Simulation summary

Task: estimate the rev-vdW-DF2 result for Ir(hfac)(CO)2 adsorbed on Ir(111) precovered with 6.2 CH3 per nm² (1.61 nm² cell, hfac: hexafluoroacetylacetonate).
Answer: longest C-F bond length within the adsorbate 1.36 Å